DFT results

compound; method; remark; 200 °C forward rate constant per site at unit coverages, log10(k/s⁻¹); 300 °C forward rate constant per site at unit coverages, log10(k/s⁻¹); 400 °C forward rate constant per site at unit coverages, log10(k/s⁻¹); log10 of the reverse rate constant in s⁻¹ at 300 °C, per site at unit coverages
the reaction N(CH3)2* + HI* → HN(CH3)2* + I* on Mo(110); harmonic transition-state theory on optB88-vdW//rev-vdW-DF2; "the same calculation in rev-vdW-DF2 missed its lab check on barriers; probably too high; no saddle, as the path falls straight to the products"; 6.8; 8.0; 8.8; -5.3